DFT results

| Formula | Symmetry | Theory | Remark | Computed band gap [eV] |
|---|---|---|---|---|
| KPrTe2 | R-3m | HSE06 | 4f levels left out | 1.87 |